Calculated properties

compound & space group & method & remark & result \\
\hline
CoPtNi6 & P-6m2 & r2SCAN+rVV10 & - & electronic DOS in a window of about ±0.2 eV centered on the Fermi energy 1.418 states/eV per atom; spin polarisation in the vicinity of the Fermi level -78.97 %; max. atomic spin moment m$_{s}$ 2.097 Bohr magnetons \\
Al7 Co1 Nb2 Ti2 & Imm2 & vdW-DF & - & net magnetization 0.07 μB per atom \\
Hf1 Nb1 S4 & C2/m & PBEsol+DMFT & - & largest persistent d-electron local moment in the paramagnet 0.210 Bohr magnetons; largest instantaneous d-shell magnetic moment 1.674 Bohr magnetons; mass enhancement factor 1.119 \\
TaNi5 & P-62m & EAM (force field) & - & shear modulus (VRH average) 76.84 GPa; Young's modulus (Voigt–Reuss–Hill average) 203.1 GPa; C$_{11}$ 315.9 GPa; C$_{12}$ 157.7 GPa; C$_{13}$ 119.7 GPa; C$_{33}$ 287.2 GPa \\
K3Rb3H4Cl2 & C2 & PET-MAD-S 1.6 (machine-learned potential) & - & shear modulus (VRH average) 9.77 GPa; Young's modulus (Voigt–Reuss–Hill average) 23.96 GPa; Poisson's ratio (Hill) 0.226; longitudinal wave velocity of the polycrystalline aggregate 3.540 km s⁻¹; speed of sound (shear waves, polycrystal) 2.107 km s⁻¹; θ$_{D}$ from the mean sound velocity 228.2 K \\
Am1 O2 & I4$_{1}$/amd & r2SCAN & - & max. atomic spin moment m$_{s}$ 5.370 Bohr magnetons; E − E$_{fluorite}$ 223.6 meV per atom \\
Ba2 Mn1 O6 U1 & Fm$\bar{3}$m & r2SCAN & doubtful & bulk modulus K 115 GPa \\
Be2 Hg2 Mg1 Se5 & I$\bar{4}$m2 & r2SCAN & - & ΔE$_{f}$ -0.69 eV/atom \\